Computed values

Calculations on the transition structure for PtH(CH3)2Br(CO) formation from Pt(CH3)2(CO) and HBr by gas-phase oxidative addition (along the singlet reaction coordinate) with ωB97X-D3(BJ) yield a length of the breaking Br–H bond of 1.86 Å, a Mayer bond order of the scissile bromine–hydrogen bond of 0.37, a r_Pt–Br (forming bond) of 2.55 Å, a BO_Mayer(Pt–Br) of the forming bond of 0.54, a r_Pt–H (forming bond) of 1.59 Å and a BO_Mayer(Pt–H) of the forming bond of 0.67.